Computed values

GW (G₀W₀@PBE) gives cubic perovskite barium metatitanate (uniaxially strained by +1% along [001]) a calculated smallest direct gap of 3.189 eV. As measured, unstrained BaTiO3 (Pm-3m) has a band gap of 3.41 eV (thermal gap from high-temperature equilibrium conductivity (above 600 C), conductivity minimum vs PO2).